Relaxed structures from a DFT study of chd adsorbed on Ru(0001) precovered with 1.3 dmpd per nm²

They can include metastable forms and reference structures, such as a clean host or a free molecule. Learned potentials proposed many of the starting structures, and made any amorphous part.

A slab (C20H30Ru100), relaxed in rev-vdW-DF2 with the first 50 atoms held:
150
Lattice="13.5531 0 0 -6.7765 11.7373 0 0 0 25" pbc="T T F"
Ru 0 1.565 6
Ru 2.711 1.565 6
Ru 5.421 1.565 6
Ru 8.132 1.565 6
Ru 10.842 1.565 6
Ru -1.355 3.912 6
Ru 1.355 3.912 6
Ru 4.066 3.912 6
Ru 6.777 3.912 6
Ru 9.487 3.912 6
Ru -2.711 6.26 6
Ru 0 6.26 6
Ru 2.711 6.26 6
Ru 5.421 6.26 6
Ru 8.132 6.26 6
Ru -4.066 8.607 6
Ru -1.355 8.607 6
Ru 1.355 8.607 6
Ru 4.066 8.607 6
Ru 6.776 8.607 6
Ru -5.421 10.955 6
Ru -2.711 10.955 6
Ru 0 10.955 6
Ru 2.711 10.955 6
Ru 5.421 10.955 6
Ru 1.355 0.782 8.138
Ru 4.066 0.782 8.138
Ru 6.777 0.782 8.138
Ru 9.487 0.782 8.138
Ru 12.198 0.782 8.138
Ru 0 3.13 8.138
Ru 2.711 3.13 8.138
Ru 5.421 3.13 8.138
Ru 8.132 3.13 8.138
Ru 10.843 3.13 8.138
Ru -1.355 5.477 8.138
Ru 1.355 5.477 8.138
Ru 4.066 5.477 8.138
Ru 6.777 5.477 8.138
Ru 9.487 5.477 8.138
Ru -2.711 7.825 8.138
Ru 0 7.825 8.138
Ru 2.711 7.825 8.138
Ru 5.421 7.825 8.138
Ru 8.132 7.825 8.138
Ru -4.066 10.172 8.138
Ru -1.355 10.172 8.138
Ru 1.355 10.172 8.138
Ru 4.066 10.172 8.138
Ru 6.777 10.172 8.138
Ru 8.129 1.563 10.25
Ru -0.01 6.261 10.235
Ru 8.126 6.256 10.228
Ru 4.069 8.614 10.245
Ru -0.001 1.562 10.27
Ru 2.703 1.564 10.276
Ru 5.431 1.564 10.289
Ru 10.838 1.567 10.295
Ru -1.351 3.917 10.278
Ru 1.358 3.915 10.26
Ru 4.07 3.912 10.282
Ru 6.787 3.9 10.281
Ru 9.484 3.918 10.263
Ru -2.712 6.249 10.28
Ru 2.702 6.257 10.266
Ru 5.41 6.256 10.291
Ru -4.065 8.602 10.26
Ru -1.357 8.621 10.275
Ru 1.368 8.597 10.283
Ru 6.787 8.62 10.281
Ru -2.705 10.95 10.26
Ru 2.717 10.947 10.282
Ru -5.411 10.957 10.257
Ru 0.003 10.953 10.279
Ru 5.422 10.956 10.261
Ru 4.08 0.794 12.33
Ru 12.173 0.801 12.322
Ru -0.015 3.133 12.317
Ru 2.731 3.131 12.315
Ru 5.381 3.147 12.332
Ru 10.898 3.127 12.346
Ru 4.087 5.44 12.348
Ru -1.342 5.463 12.339
Ru 6.758 5.468 12.341
Ru -2.694 7.834 12.312
Ru 5.451 7.833 12.342
Ru 8.146 7.792 12.312
Ru -1.334 10.164 12.33
Ru 1.325 10.159 12.322
Ru 6.757 0.747 12.368
Ru 9.508 0.742 12.364
Ru 1.358 0.819 12.386
Ru 1.349 5.448 12.432
Ru 9.512 5.492 12.434
Ru -0.02 7.843 12.351
Ru -4.044 10.112 12.37
Ru 4.082 10.21 12.356
Ru 6.851 10.17 12.365
Ru 8.113 3.091 12.479
Ru 2.741 7.861 12.473
C 8.158 1.519 14.091
C 8.174 5.997 14.139
C 4.148 8.615 14.072
C 0.276 6.354 14.153
H 9.145 0.992 14.34
H 7.14 5.527 14.274
H 0.155 7.483 14.282
H 5.105 8.012 14.297
H 3.774 0.786 14.362
H 7.316 0.858 14.444
C 9.228 3.716 14.379
C 2.786 6.58 14.356
H 4.309 9.666 14.441
C 7.519 10.296 14.447
H 10.21 3.197 14.521
C 9.31 5.171 14.549
C 1.565 5.786 14.54
H 3.727 5.982 14.493
C -4.588 9.914 14.479
C -6.273 11.724 14.471
C 1.57 0.945 14.557
C 8.052 2.896 14.59
H -0.602 5.86 14.605
H 8.144 7.006 14.594
C 2.913 8.007 14.584
H 13.036 0.337 14.689
H -4.46 8.858 14.758
H 1.25 1.947 14.853
H 6.799 9.677 15.005
C 2.932 0.529 15.081
H 5.975 2.828 15.189
H 1.956 9.835 15.223
H 2.51 4.016 15.342
H -2.997 6.768 15.332
H 0.723 3.988 15.387
H -2.706 10.453 15.427
C -3.758 10.784 15.421
C 1.609 4.631 15.506
H -2.324 5.124 15.532
C -3.251 5.718 15.545
C 6.94 3.219 15.556
C 2.087 8.795 15.567
H 6.827 4.293 15.742
H 1.094 8.364 15.742
H 3.192 1.152 15.959
H 7.157 2.736 16.527
H 1.633 4.998 16.55
H 2.613 8.822 16.539
H -4.151 10.641 16.451
H 9.887 5.66 16.569

A slab (C20H30Ru100), relaxed in rev-vdW-DF2 with the first 50 atoms held:
150
Lattice="13.5531 0 0 -6.7765 11.7373 0 0 0 25" pbc="T T F"
Ru 0 1.565 6
Ru 2.711 1.565 6
Ru 5.421 1.565 6
Ru 8.132 1.565 6
Ru 10.842 1.565 6
Ru -1.355 3.912 6
Ru 1.355 3.912 6
Ru 4.066 3.912 6
Ru 6.777 3.912 6
Ru 9.487 3.912 6
Ru -2.711 6.26 6
Ru 0 6.26 6
Ru 2.711 6.26 6
Ru 5.421 6.26 6
Ru 8.132 6.26 6
Ru -4.066 8.607 6
Ru -1.355 8.607 6
Ru 1.355 8.607 6
Ru 4.066 8.607 6
Ru 6.776 8.607 6
Ru -5.421 10.955 6
Ru -2.711 10.955 6
Ru 0 10.955 6
Ru 2.711 10.955 6
Ru 5.421 10.955 6
Ru 1.355 0.782 8.138
Ru 4.066 0.782 8.138
Ru 6.777 0.782 8.138
Ru 9.487 0.782 8.138
Ru 12.198 0.782 8.138
Ru 0 3.13 8.138
Ru 2.711 3.13 8.138
Ru 5.421 3.13 8.138
Ru 8.132 3.13 8.138
Ru 10.843 3.13 8.138
Ru -1.355 5.477 8.138
Ru 1.355 5.477 8.138
Ru 4.066 5.477 8.138
Ru 6.777 5.477 8.138
Ru 9.487 5.477 8.138
Ru -2.711 7.825 8.138
Ru 0 7.825 8.138
Ru 2.711 7.825 8.138
Ru 5.421 7.825 8.138
Ru 8.132 7.825 8.138
Ru -4.066 10.172 8.138
Ru -1.355 10.172 8.138
Ru 1.355 10.172 8.138
Ru 4.066 10.172 8.138
Ru 6.777 10.172 8.138
Ru 4.075 3.913 10.234
Ru -2.704 10.949 10.246
Ru -0.007 1.565 10.273
Ru 2.719 1.57 10.262
Ru 5.412 1.555 10.276
Ru 8.124 1.561 10.268
Ru 10.851 1.558 10.256
Ru -1.362 3.912 10.278
Ru 1.361 3.899 10.28
Ru 6.789 3.916 10.275
Ru 9.485 3.917 10.264
Ru -2.706 6.251 10.252
Ru 0.007 6.259 10.282
Ru 2.713 6.257 10.27
Ru 5.423 6.251 10.273
Ru 8.137 6.259 10.272
Ru -4.064 8.601 10.273
Ru -1.343 8.603 10.28
Ru 1.363 8.607 10.263
Ru 4.055 8.608 10.286
Ru 6.775 8.606 10.28
Ru -5.423 10.949 10.289
Ru -0.009 10.946 10.279
Ru 2.708 10.944 10.264
Ru 5.413 10.939 10.287
Ru 1.311 0.784 12.344
Ru 6.797 0.768 12.315
Ru 9.476 0.795 12.311
Ru 12.251 0.775 12.328
Ru 0.001 3.121 12.327
Ru 5.449 3.126 12.342
Ru 8.103 3.093 12.341
Ru -1.293 5.476 12.346
Ru 1.311 5.46 12.322
Ru 4.072 5.455 12.316
Ru 6.761 5.473 12.316
Ru -2.691 7.803 12.343
Ru -0.007 7.811 12.328
Ru 5.454 7.802 12.326
Ru 1.355 10.197 12.341
Ru 6.804 10.175 12.332
Ru 2.702 3.142 12.442
Ru 10.852 3.089 12.421
Ru 9.442 5.498 12.449
Ru 8.139 7.851 12.355
Ru -1.312 10.128 12.358
Ru -4.087 10.162 12.356
Ru 4.073 10.19 12.439
Ru 4.101 0.74 12.473
Ru 2.745 7.761 12.481
C 4.04 3.643 14.147
C -3.989 7.017 14.129
C -2.743 10.894 14.086
C 9.53 2.511 14.151
H 8.5 2.972 14.294
H 5.077 3.175 14.27
H 5.566 7.579 14.255
H -3.742 10.379 14.325
C 2.978 1.362 14.371
C 10.612 4.787 14.367
H -2.978 7.497 14.351
C 2.698 9.851 14.372
H -1.912 10.227 14.444
H 1.992 0.851 14.514
C 10.673 3.336 14.541
H -1.956 5.296 14.52
H 8.759 7.676 14.53
C 2.328 8.454 14.529
H 1.893 10.599 14.526
C 4.148 0.532 14.584
H 9.51 1.502 14.61
C 2.908 2.815 14.554
H 4.07 4.649 14.603
C 9.444 5.619 14.567
C 3.344 7.456 14.616
C 4.066 10.264 14.605
H 1.3 8.225 14.827
H 4.194 11.312 14.901
H 3.008 6.483 14.983
C 4.755 7.846 15.017
H 7.362 5.668 15.149
H 6.224 0.463 15.179
H 11.951 1.733 15.252
H 1.655 4.405 15.335
H -0.929 3.373 15.43
C 4.918 9.312 15.419
H 5.981 9.601 15.353
C 5.259 0.852 15.549
H 0.986 2.764 15.506
C 11.701 2.78 15.488
C 1.911 3.355 15.544
C 8.328 5.292 15.53
H 5.37 1.927 15.736
H 8.223 4.219 15.727
H 5.082 7.189 15.846
H 5.047 0.367 16.52
H 11.33 2.828 16.53
H 8.53 5.789 16.498
H 4.621 9.416 16.484
H 2.314 3.286 16.573

A slab (C20H30Ru100), relaxed in rev-vdW-DF2 with the first 50 atoms held:
150
Lattice="13.5531 0 0 -6.7765 11.7373 0 0 0 25" pbc="T T F"
Ru 0 1.565 6
Ru 2.711 1.565 6
Ru 5.421 1.565 6
Ru 8.132 1.565 6
Ru 10.842 1.565 6
Ru -1.355 3.912 6
Ru 1.355 3.912 6
Ru 4.066 3.912 6
Ru 6.777 3.912 6
Ru 9.487 3.912 6
Ru -2.711 6.26 6
Ru 0 6.26 6
Ru 2.711 6.26 6
Ru 5.421 6.26 6
Ru 8.132 6.26 6
Ru -4.066 8.607 6
Ru -1.355 8.607 6
Ru 1.355 8.607 6
Ru 4.066 8.607 6
Ru 6.776 8.607 6
Ru -5.421 10.955 6
Ru -2.711 10.955 6
Ru 0 10.955 6
Ru 2.711 10.955 6
Ru 5.421 10.955 6
Ru 1.355 0.782 8.138
Ru 4.066 0.782 8.138
Ru 6.777 0.782 8.138
Ru 9.487 0.782 8.138
Ru 12.198 0.782 8.138
Ru 0 3.13 8.138
Ru 2.711 3.13 8.138
Ru 5.421 3.13 8.138
Ru 8.132 3.13 8.138
Ru 10.843 3.13 8.138
Ru -1.355 5.477 8.138
Ru 1.355 5.477 8.138
Ru 4.066 5.477 8.138
Ru 6.777 5.477 8.138
Ru 9.487 5.477 8.138
Ru -2.711 7.825 8.138
Ru 0 7.825 8.138
Ru 2.711 7.825 8.138
Ru 5.421 7.825 8.138
Ru 8.132 7.825 8.138
Ru -4.066 10.172 8.138
Ru -1.355 10.172 8.138
Ru 1.355 10.172 8.138
Ru 4.066 10.172 8.138
Ru 6.777 10.172 8.138
Ru 5.413 10.947 10.23
Ru -0.009 1.559 10.267
Ru 2.71 1.569 10.251
Ru 5.423 1.551 10.274
Ru 8.125 1.569 10.285
Ru 10.846 1.562 10.267
Ru -1.355 3.919 10.275
Ru 1.351 3.918 10.282
Ru 4.064 3.933 10.268
Ru 6.776 3.926 10.265
Ru 9.483 3.915 10.273
Ru -2.699 6.264 10.289
Ru 0.005 6.265 10.275
Ru 2.724 6.254 10.268
Ru 5.42 6.263 10.253
Ru 8.131 6.257 10.273
Ru -4.066 8.608 10.281
Ru -1.347 8.603 10.265
Ru 1.354 8.613 10.256
Ru 4.072 8.609 10.284
Ru 6.773 8.601 10.278
Ru 0.005 10.948 10.271
Ru -5.427 10.97 10.297
Ru -2.708 10.968 10.267
Ru 2.712 10.953 10.284
Ru 4.091 0.801 12.336
Ru 6.783 0.791 12.328
Ru 9.449 0.797 12.324
Ru 5.439 3.116 12.312
Ru 8.143 3.106 12.323
Ru 2.701 3.152 12.325
Ru 10.814 3.158 12.324
Ru -1.366 5.434 12.337
Ru 1.37 5.469 12.347
Ru 9.527 5.483 12.33
Ru 2.723 7.827 12.33
Ru 5.411 7.828 12.321
Ru 8.153 7.852 12.312
Ru 6.783 10.145 12.342
Ru -4.082 10.152 12.326
Ru 1.381 10.205 12.348
Ru 4.051 10.168 12.348
Ru 12.16 0.792 12.415
Ru -0.036 3.169 12.353
Ru -2.742 7.818 12.355
Ru 0.006 7.776 12.447
Ru -1.379 10.195 12.423
Ru 1.387 0.791 12.481
Ru 4.096 5.46 12.507
Ru 6.857 5.502 12.452
C 2.587 1.649 14.146
C 1.393 7.085 14.121
H 5.277 2.868 14.211
C -2.459 9.371 14.195
C 5.503 11.171 14.168
C 0.128 1.518 14.322
H 2.528 2.775 14.315
H 2.316 7.714 14.337
H -2.578 8.252 14.321
C 0.042 9.133 14.345
H 6.415 10.524 14.332
C 6.304 6.402 14.416
C 12.392 0.849 14.525
H 3.548 1.268 14.546
H 0.082 2.636 14.456
H 1.543 6.059 14.529
C 4.856 6.199 14.52
H 0.997 9.709 14.481
C -1.16 9.939 14.542
C 1.413 0.908 14.612
C 4.314 4.878 14.623
C 7.192 5.283 14.603
H 6.68 7.416 14.618
C 0.142 7.707 14.569
H 4.615 10.652 14.583
H -3.33 9.868 14.651
H 8.224 5.54 14.869
H 4.266 7.042 14.887
C 5.222 3.714 14.985
H 3.312 4.818 15.062
H 10.361 1.071 15.238
H 11.301 2.582 15.218
H -0.883 5.907 15.194
H -5.351 10.538 15.25
H 7.313 3.222 15.253
H -0.134 11.695 15.274
H 4.87 0.055 15.386
C 11.362 1.497 15.413
C 6.651 4.097 15.37
C -1.049 11.114 15.481
C -0.696 6.933 15.557
C -5.22 11.554 15.653
H 4.755 3.145 15.811
H -1.663 7.4 15.774
H -4.222 11.602 16.115
H 6.666 4.366 16.447
H 11.623 1.355 16.48
H -0.142 6.86 16.511
H -1.003 10.762 16.53
H -5.967 11.692 16.452

A slab (C20H30Ru100), relaxed in rev-vdW-DF2 with the first 50 atoms held:
150
Lattice="13.5531 0 0 -6.7765 11.7373 0 0 0 25" pbc="T T F"
Ru 0 1.565 6
Ru 2.711 1.565 6
Ru 5.421 1.565 6
Ru 8.132 1.565 6
Ru 10.842 1.565 6
Ru -1.355 3.912 6
Ru 1.355 3.912 6
Ru 4.066 3.912 6
Ru 6.777 3.912 6
Ru 9.487 3.912 6
Ru -2.711 6.26 6
Ru 0 6.26 6
Ru 2.711 6.26 6
Ru 5.421 6.26 6
Ru 8.132 6.26 6
Ru -4.066 8.607 6
Ru -1.355 8.607 6
Ru 1.355 8.607 6
Ru 4.066 8.607 6
Ru 6.776 8.607 6
Ru -5.421 10.955 6
Ru -2.711 10.955 6
Ru 0 10.955 6
Ru 2.711 10.955 6
Ru 5.421 10.955 6
Ru 1.355 0.782 8.138
Ru 4.066 0.782 8.138
Ru 6.777 0.782 8.138
Ru 9.487 0.782 8.138
Ru 12.198 0.782 8.138
Ru 0 3.13 8.138
Ru 2.711 3.13 8.138
Ru 5.421 3.13 8.138
Ru 8.132 3.13 8.138
Ru 10.843 3.13 8.138
Ru -1.355 5.477 8.138
Ru 1.355 5.477 8.138
Ru 4.066 5.477 8.138
Ru 6.777 5.477 8.138
Ru 9.487 5.477 8.138
Ru -2.711 7.825 8.138
Ru 0 7.825 8.138
Ru 2.711 7.825 8.138
Ru 5.421 7.825 8.138
Ru 8.132 7.825 8.138
Ru -4.066 10.172 8.138
Ru -1.355 10.172 8.138
Ru 1.355 10.172 8.138
Ru 4.066 10.172 8.138
Ru 6.777 10.172 8.138
Ru -2.708 6.253 10.225
Ru 5.424 6.267 10.242
Ru -5.415 10.946 10.232
Ru 0.01 1.556 10.267
Ru 2.71 1.562 10.272
Ru 5.42 1.567 10.281
Ru 8.127 1.573 10.264
Ru 10.839 1.562 10.252
Ru -1.347 3.898 10.29
Ru 1.357 3.915 10.277
Ru 4.073 3.899 10.267
Ru 6.77 3.921 10.278
Ru 9.479 3.921 10.271
Ru 0 6.276 10.284
Ru 2.709 6.266 10.262
Ru 8.137 6.259 10.277
Ru -4.057 8.606 10.276
Ru -1.359 8.598 10.261
Ru 1.356 8.604 10.252
Ru 4.073 8.614 10.278
Ru 6.772 8.598 10.281
Ru -2.713 10.96 10.275
Ru 0.003 10.953 10.283
Ru 2.715 10.963 10.279
Ru 5.425 10.971 10.281
Ru 6.795 0.749 12.325
Ru 4.08 0.755 12.325
Ru 2.695 3.138 12.328
Ru 8.147 3.148 12.301
Ru 0.039 3.163 12.345
Ru 1.352 5.443 12.315
Ru -1.336 5.456 12.341
Ru 4.053 5.491 12.335
Ru 9.501 5.471 12.329
Ru 2.736 7.83 12.347
Ru 8.146 7.842 12.309
Ru 5.42 7.855 12.336
Ru 4.097 10.147 12.32
Ru 6.779 10.144 12.347
Ru -4.053 10.183 12.332
Ru -1.377 10.211 12.342
Ru 1.396 0.784 12.441
Ru 9.44 0.782 12.364
Ru 10.813 3.14 12.353
Ru 6.827 5.512 12.434
Ru -2.737 7.831 12.432
Ru 1.382 10.204 12.363
Ru 12.16 0.784 12.473
Ru 5.417 3.101 12.466
Ru 0.043 7.823 12.473
H 6.27 2.471 13.899
C 10.805 1.606 14.089
C -2.522 6.421 14.131
C 1.373 8.653 14.099
C -5.628 11.13 14.147
H 10.842 2.731 14.324
H -1.605 5.752 14.272
H 7.009 10.457 14.274
C -0.307 1.443 14.372
C 4.481 3.922 14.393
C 4.427 5.379 14.441
C 5.692 6.099 14.399
H 2.364 8.252 14.448
C -1.069 8.476 14.373
H 1.339 9.768 14.354
H 9.816 1.215 14.454
H -0.265 2.554 14.511
C -2.369 7.817 14.544
H -1.113 9.586 14.515
C 0.993 0.786 14.553
C 11.95 0.834 14.586
C 6.935 5.409 14.608
H -3.392 5.895 14.576
H 5.651 7.187 14.596
C 0.229 7.869 14.586
H -4.76 10.614 14.593
H 3.542 3.424 14.668
C 5.717 3.193 14.774
H 7.768 6.034 14.948
H 3.584 5.845 14.962
H 1.242 6.035 15.138
H 7.821 3.519 15.172
H 4.099 10.789 15.175
C 6.863 4.059 15.292
H -4.375 8.112 15.32
H 2.986 1.05 15.358
H 5.487 2.339 15.432
H 1.914 2.476 15.525
C 0.494 6.737 15.545
C -3.336 8.406 15.54
H -3.276 9.506 15.532
C 1.952 1.375 15.555
C 4.902 11.446 15.552
H -0.409 6.164 15.787
H 5.786 10.829 15.753
H 6.715 4.212 16.382
H 11.345 0.135 16.516
H 0.89 7.149 16.492
H 1.677 1.062 16.581
H -3.086 8.069 16.564
